DFT-HSE06 gives thallium zinc fluoride (TlZnF3) (space group Pm-3m) a computed least direct gap of 5.22 eV.